Computed values

With PBEsol, we obtain for Bi substituting for S in AgInSSe (R3m) (1 in 7) a substitution energy of 1.62 eV.

Calculations on an Al substitutional on Si in Si₂N₂O (disilicon dinitride oxide) (Cmc2₁, no. 36) (1 of 12 replaced) with PBEsol yield a substitution energy of 1.87 eV.

With PBE, we obtain for a N substitutional on C (site 5 of 5) in Sn₂Si₃C₅ (P3m1, no. 156) (1 of 15 replaced) a substitution energy of 0.35 eV.

With PET-OMAD-S (machine-learned potential), we obtain for B substituting for Si in CdSiCTe (P3m1) (1 in 9) a substitution energy of 0.41 eV.

Calculations on a Zn substitutional on Ga in InGaAl₂N₄ (P4̄2m, no. 111) (+1% biaxial strain in the (001) plane, 1/4 doping) with PBE (remark: doubtful: it includes the strain energy of another functional's geometry) yield a substitution energy of 2.26 eV.

With r²SCAN, we obtain for Sb substituting for Si (site 2 of 2) in GeSi5N8 (I-4) (1 in 10) (remark: doubtful: it includes the strain energy of another functional's geometry) a substitution energy of 6.33 eV.

With PET-OMAD-S (machine-learned potential), we obtain for an As substitutional on Te in HgTe (mercuric telluride) (P3₂21, no. 154) (1 of 12 replaced) a substitution energy of 0.70 eV.

Calculations on B substituting for C (next to 6 Ta) in HfTa4C5 (C2/m) (1 in 15) with PBEsol yield a substitution energy of 0.01 eV.

With WC, we obtain for a Cd substitutional on In in Heusler LuAu₂In (1 of 8 replaced) (remark: doubtful: it includes the strain energy of another functional's geometry) a substitution energy of 0.09 eV.

Calculations on Sn substituting for Al in GaAlPAs (R3m) (1 in 7) with LDA (remark: doubtful: it includes the strain energy of another functional's geometry) yield a substitution energy of 1.87 eV.

With r²SCAN, we obtain for an Al substitutional on Mg in C15b Laves phase MgCu₄Sn (1 of 4 replaced) a substitution energy of 0.63 eV.

With PBEsol, we obtain for a Fe substitutional on Ni in TiNiSi₂ (Pmmm, no. 47) (1 of 8 replaced) a substitution energy of 0.38 eV.

With PBEsol, we obtain for Bi substituting for Ta in TaNb2C3 (P2/m) (1 in 4) a substitution energy of 7.42 eV.

Calculations on a Mn substitutional on Ti in HfTiGe₂Si₂ (F222, no. 22) (1 of 6 replaced) with r²SCAN yield a substitution energy of 1.81 eV.

Calculations on an As substitutional on Se (site 1 of 6) in HfZrSnSe₆ (P3m1, no. 156) (1 of 24 replaced) with PBE+D3(BJ) yield a substitution energy of 1.50 eV.

With SevenNet-l3i5 (machine-learned potential), we obtain for As substituting for Si (10-fold site) in CoNiSi4 (R-3m) (1 in 16) a substitution energy of 0.48 eV.